Computed values

crystal & case & method & result \\
\hline
the product complex of the gas-phase ligand exchange MoO2Cl2 + SiH(CH3)3 → MoH(O)2Cl + SiCl(CH3)3 & singlet & ωB97X-D3(BJ) & Si-Cl distance (bond that the reaction forms) 2.12 Å; Si-Cl Mayer bond order (bond that the reaction forms) 0.88 \\
reactant complex of the gas-phase ligand exchange MoO2Cl2 + SiH3N(CH3)2 → MoO2(N(CH3)2)Cl + SiH3Cl & singlet & ωB97X-D3(BJ) & Si-Cl distance (bond that the reaction forms) 3.10 Å; Si-Cl Mayer bond order (bond that the reaction forms) 0.07 \\
the product complex of the gas-phase ligand exchange SiHCl3 + AlH3 → SiH2Cl2 + AlH2Cl & singlet & ωB97X-D3(BJ) & Si-Cl distance (bond that the reaction breaks) 3.25 Å; Si-Cl Mayer bond order (bond that the reaction breaks) 0.09; Al-H distance (bond that the reaction breaks) 3.26 Å; Al-H Mayer bond order (bond that the reaction breaks) 0.00; Si-H distance (bond that the reaction forms) 1.47 Å; Si-H Mayer bond order (bond that the reaction forms) 0.95 \\
activated complex in the gas-phase reaction between MoOCl4 and cyclic OSiH2OSiH2 yielding MoO(OSiH2OSiH2Cl)Cl3 & singlet path; second reactant: a molecular model of a siloxane ring of two Si; surface modeled: silica & ωB97X-D3(BJ) & Si-Cl distance (forming bond) 2.29 Å; Si-Cl Mayer bond order (forming bond) 0.71 \\
the reactant complex of the gas-phase reaction MoCl5 + Si(OH)(OSiH3)3 → Mo(OH)Cl4 + SiCl(OSiH3)3 & doublet; second reactant: a molecular model of a lone silanol; surface modeled: silica & ωB97X-D3(BJ) & Si-Cl distance (bond that the reaction forms) 3.42 Å; Si-Cl Mayer bond order (bond that the reaction forms) 0.04 \\
intermediate in the aqueous cleavage of the Si-Cl bond of SiCl2(OH)-Cl by OH⁻ & 3 further explicit waters, etchant at 1 mol/L, associative path; at this point: adduct & B3LYP-D4/C-PCM & Si-Cl distance (bond to the leaving group) 2.134 Å \\
complex between the products SiCl2(CH2CH2CH3) and SiCl(OSiH3)3 of the gas-phase reaction of SiCl3(CH2CH2CH3) with Si(OSiH3)3 & doublet; second reactant: a molecular model of an E′ centre, which is a threefold Si with an unpaired electron; surface modeled: silica & ωB97X-D3(BJ) & Si-Cl distance (bond that the reaction breaks) 3.61 Å; Si-Cl Mayer bond order (bond that the reaction breaks) 0.02; Si-Cl distance (bond that the reaction forms) 2.05 Å; Si-Cl Mayer bond order (bond that the reaction forms) 1.15 \\
reactant complex (RC) of the oxidative addition Co(CO)3(g) + SiH2Cl2(g) → Co(SiH2Cl)Cl(CO)3(g) & doublet & ωB97X-D3(BJ) & Si-Cl distance (bond that the reaction breaks) 2.08 Å; Si-Cl Mayer bond order (bond that the reaction breaks) 1.09; Co-Si distance (bond that the reaction forms) 2.25 Å; Co-Si Mayer bond order (bond that the reaction forms) 0.77; Co-Cl distance (bond that the reaction forms) 3.51 Å; Co-Cl Mayer bond order (bond that the reaction forms) 0.04 \\